DFT results

Q: What does DFT-PBEsol give for MoGeSb in P4/nmm?
A: The atomic volume is 17.9 A^3/atom.

Task: estimate the DFT (r2SCAN) result for the (14-50) face of Zr3Pt4 in R-3.
Answer: work function φ 4.07 eV

Task: estimate the hybrid DFT (HSE06) result for Sb4TeSe5 in P21/c.
Answer: theoretical smallest valence-to-conduction band separation at the same k-point 1.20 eV

Task: estimate the DFT (r2SCAN) result for the (0001) face of WN2 in P-6m2.
Answer: surface energy γ 1.63 J/m^2

Task: estimate the DFT (r2SCAN) result for YO(OH) in I4/m.
Answer: atomic volume 15.1 A^3/atom

Task: estimate the DFT (r2SCAN) result for the (104) face of CaNb2Ir2 in I4/mmm.
Answer: surface energy γ 1.82 J/m^2

Q: What does DFT-PBEsol give for YFe24Ni23 in Fmmm?
A: The G-modulus is 89 GPa and the elastic modulus (E) is 232 GPa.

Task: estimate the DFT (r2SCAN) result for TlPr23As8O48 in P1.
Answer: formation enthalpy -2.97 eV per atom

Task: estimate the hybrid DFT (HSE06) result for PbTi2O6 in Pbcn.
Answer: theoretical band gap Eg 3.35 eV

Q: What does hybrid DFT (HSE06) give for LaOSe in Cmce?
A: The theoretical band gap Eg is 1.39 eV.

Task: estimate the r2SCAN+rVV10 result for silver in an interstitial position in Hg2GeTe4 in I-4 (remark: sensitive to the k-mesh, may include the filling of a band).
Answer: Ag binding energy (one added atom) -0.70 eV

Task: estimate the DFT (r2SCAN) result for the (100) face of TiO2 in Pnnm.
Answer: surface energy γ 0.40 J/m^2
Measurements on TiO2 (rutile, P42/mnm) find a mean surface energy of 2.2 J/m² (anhydrous surface).

Q: What does r2SCAN+rVV10 give for ZrIn2SiTe in P4/nmm?
A: The atomic volume is 23.2 A^3/atom.

Q: What does r2SCAN+U give for Sr3MnFeO6 in Cmcm?
A: The G-modulus is 69 GPa and the elastic modulus (E) is 174 GPa.

Task: estimate the DFT-PBEsol result for the (210) face of ZrRuB in Pmma.
Answer: work function φ 3.60 eV

Task: estimate the r2SCAN+rVV10 result for TlCl in I41/amd.
Answer: formation enthalpy -1.19 eV per atom
When TlCl (Pm-3m) is measured, the formation enthalpy is -204.9 kJ/mol (298 K).